r²SCAN molecular dynamics gives one impact of a neutral 25 eV Ar atom on β-Si₃N₄(0001) with 6.0 NH₂/nm² and 6.0 NH/nm², then 2.7 HCl/nm² added (incident along the normal, on a line that passes 1.67 Å from Cl 1.9 Å above the top and 1.51 Å from H 0.5 Å above the top, slab at 0 K) (remark: not checked against measurements; a longer run might end differently; one trajectory, not a mean) a number of substrate bonds left broken of 0.00.